- IrNbMg2 (space group F-43m): r2SCAN meta-GGA electrons per atom (filled shells, Nb 4d) 4.8, band centre from the valence band top (filled shells, Nb 4d) -2.09 eV, electrons per atom (filled shells, Ir 5d) 8.1, band centre from the valence band top (filled shells, Ir 5d) -2.91 eV
- BaLaCoTaO6 (space group Cm): r2SCAN+U electrons per atom (filled shells, Ba 5p) 5.9, band centre from the valence band top (filled shells, Ba 5p) -10.75 eV, electrons per atom (filled shells, La 5d) 1.1, band centre from the valence band top (filled shells, La 5d) -3.25 eV, electrons per atom (filled shells, La 4f) 0.2, band centre from the valence band top (filled shells, La 4f) -2.34 eV
- IrCr3Zr2 (space group Cmcm): r2SCAN meta-GGA electrons per atom (filled shells, Zr 4d) 3.0, band centre from the Fermi level (filled shells, Zr 4d) -2.08 eV, electrons per atom (filled shells, Cr 3d) 5.0, band centre from the Fermi level (filled shells, Cr 3d) -2.00 eV, electrons per atom (filled shells, Ir 5d) 7.9, band centre from the Fermi level (filled shells, Ir 5d) -3.43 eV
- BiPO4 (space group I41/amd): r2SCAN meta-GGA electrons per atom (filled shells, O 2p) 5.0, band centre from the valence band top (filled shells, O 2p) -2.63 eV
- NH4Sn(C2O4)F (space group P21/c): r2SCAN+rVV10 electrons per atom (filled shells, Sn 5p) 1.1, band centre from the valence band top (filled shells, Sn 5p) -3.41 eV, electrons per atom (filled shells, C 2p) 1.9, band centre from the valence band top (filled shells, C 2p) -7.08 eV, electrons per atom (filled shells, O 2p) 4.7, band centre from the valence band top (filled shells, O 2p) -4.07 eV
- Ga3Pd4Ca4 (space group C2/c): r2SCAN meta-GGA electrons per atom (filled shells, Pd 4d) 9.5, band centre from the Fermi level (filled shells, Pd 4d) -3.21 eV, electrons per atom (filled shells, Ga 4s) 1.4, band centre from the Fermi level (filled shells, Ga 4s) -6.43 eV, electrons per atom (filled shells, Ga 4p) 2.7, band centre from the Fermi level (filled shells, Ga 4p) -2.27 eV
- Bi12Pd4Ba (space group Im-3): r2SCAN+rVV10 electrons per atom (filled shells, Bi 6p) 3.2, band centre from the Fermi level (filled shells, Bi 6p) -2.89 eV
- CoFeF4 (space group Pnc2): r2SCAN+U electrons per atom (filled shells, Co 3d) 7.1, band centre from the valence band top (filled shells, Co 3d) -3.42 eV, electrons per atom (filled shells, Fe 3d) 6.1, band centre from the valence band top (filled shells, Fe 3d) -3.31 eV, electrons per atom (filled shells, F 2p) 5.7, band centre from the valence band top (filled shells, F 2p) -5.45 eV
- KEuSO4F (space group P-1): r2SCAN meta-GGA electrons per atom (filled shells, K 3p) 6.0, band centre from the valence band top (filled shells, K 3p) -15.69 eV, electrons per atom (filled shells, Eu 5d) 0.7, band centre from the valence band top (filled shells, Eu 5d) -7.62 eV, electrons per atom (filled shells, Eu 4f) 7.0, band centre from the valence band top (filled shells, Eu 4f) -0.11 eV
- Cu3Cs4F10 (space group C2/m): r2SCAN+U electrons per atom (filled shells, Cs 5p) 6.0, band centre from the valence band top (filled shells, Cs 5p) -6.00 eV, electrons per atom (filled shells, Cu 3d) 9.1, band centre from the valence band top (filled shells, Cu 3d) -2.98 eV, electrons per atom (filled shells, F 2p) 5.8, band centre from the valence band top (filled shells, F 2p) -2.64 eV
- V3NbMn2O12 (space group C2/m): r2SCAN+U electrons per atom (filled shells, O 2p) 4.8, band centre from the valence band top (filled shells, O 2p) -3.90 eV
- Ga2Hg2Br7 (space group Cm): r2SCAN+rVV10 electrons per atom (filled shells, Hg 5d) 10, band centre from the Fermi level (filled shells, Hg 5d) -6.10 eV, electrons per atom (filled shells, Ga 4s) 1.0, band centre from the Fermi level (filled shells, Ga 4s) -8.91 eV, electrons per atom (filled shells, Ga 4p) 1.6, electrons per atom (filled shells, Br 4p) 5.3
- Ag2Mn3S6 (space group C2/m): r2SCAN meta-GGA electrons per atom (filled shells, Ag 4d) 9.8, band centre from the Fermi level (filled shells, Ag 4d) -3.83 eV, electrons per atom (filled shells, Mn 3d) 5.2, band centre from the Fermi level (filled shells, Mn 3d) -3.64 eV, electrons per atom (filled shells, S 3p) 4.8, band centre from the Fermi level (filled shells, S 3p) -3.56 eV
- IrLaBa2O6 (space group Fm-3m): r2SCAN meta-GGA electrons per atom (filled shells, Ir 5d) 6.2, band centre from the Fermi level (filled shells, Ir 5d) -4.65 eV, electrons per atom (filled shells, O 2p) 4.9, band centre from the Fermi level (filled shells, O 2p) -3.50 eV
- Sr6PtBi2 (space group P-62m): r2SCAN+rVV10 electrons per atom (filled shells, Pt 5d) 9.5, band centre from the Fermi level (filled shells, Pt 5d) -2.69 eV, electrons per atom (filled shells, Bi 6s) 1.9, band centre from the Fermi level (filled shells, Bi 6s) -10.85 eV, electrons per atom (filled shells, Bi 6p) 4.9, band centre from the Fermi level (filled shells, Bi 6p) -2.36 eV
- W7V (space group R-3m): r2SCAN meta-GGA electrons per atom (filled shells, V 3d) 3.9, band centre from the Fermi level (filled shells, V 3d) -1.91 eV, electrons per atom (filled shells, W 5d) 4.9, band centre from the Fermi level (filled shells, W 5d) -3.01 eV